Within one-shot HSE06 on r²SCAN+rVV10 orbitals and geometries, a freestanding (100)-oriented monoclinic ZrO2 (P21/c) thin film with a thickness of 2 cation layers (clean surface) (remark: not checked against measurements; the k-mesh can miss a band edge) is found to have a depth of the bulk conduction band minimum below the mean vacuum level of the two faces of 2.92 eV.